near-interface O dangling bond (one Si back-bond) for SiO<sub>2</sub> on Si<sub>0.5</sub>Ge<sub>0.5</sub>(001) biaxially strained to the Si lattice constant, 5.3 Å into the amorphous SiO2 from interface 1, total charge 0, reaction: O-H + H′2 → O-H′ + HH′; HSE (remark: one path at one site in one model; the reactants have a lower arrangement; this method missed its lab check); energy of the initial state relative to the neutral passivated site alone and H2 in the gas: 0.17 eV
dangling bond on an N atom bonded to three Ga, near SiO<sub>2</sub>/polar-Al<sub>0.25</sub>Ga<sub>0.75</sub>N interfaces, 0.9 Å into the Al0.25Ga0.75N from interface 2, the N face, (000-1), of Al0.25Ga0.75N against SiO2, total charge 0, reaction: N-H + H′2 → N-H′ + HH′; r²SCAN+rVV10 (remark: one path at one site in one model; not checked against measurements); energy of the initial state relative to the neutral passivated site alone and H2 in the gas: -0.13 eV; energy of the transition state relative to the neutral passivated site alone and H2 in the gas: 2.34 eV; energy of the final state relative to the neutral passivated site alone and H2 in the gas: -0.13 eV
Ge dangling bond with two Ge and one O back bonds near the Ge(001)/HfO<sub>2</sub> interface, 0.4 Å into the Ge from interface 2, the lower (001) face of Ge against HfO2, total charge 0, reaction: Ge-H + H′2 → Ge-H′ + HH′; HISS (remark: one path at one site in one model; an end point may not be fully relaxed; the path dips below its start; not checked against measurements); energy of the initial state relative to the neutral passivated site alone and H2 in the gas: 0.57 eV
threefold-coordinated Si atom with one dangling bond and three Si neighbours, near the interface between HfO<sub>2</sub> and Si(001), 0.7 Å into the Si from interface 2, the lower (001) face of Si against HfO2, total charge 0, reaction: Si-H + H′2 → Si-H′ + HH′; r²SCAN+rVV10 (remark: one path at one site in one model; the same calculation in HSE06 missed its lab check); energy of the initial state relative to the neutral passivated site alone and H2 in the gas: -0.07 eV; energy of the transition state relative to the neutral passivated site alone and H2 in the gas: 1.74 eV; energy of the final state relative to the neutral passivated site alone and H2 in the gas: 0.29 eV